rev-vdW-DF2 predicts that solid K4(OSiMe3)4 (F-43c molecular crystal with 2 formula units in the primitive unit cell) has a mean r(K–O) of 2.622 Å, a mean bridged K-K distance of 3.752 Å, a shortest nonbonded H...H distance between molecules of 2.36 Å, a shortest intermolecular C···H distance of 3.10 Å, a shortest intermolecular Si···H distance of 3.80 Å and a shortest intermolecular K···C distance of 3.59 Å.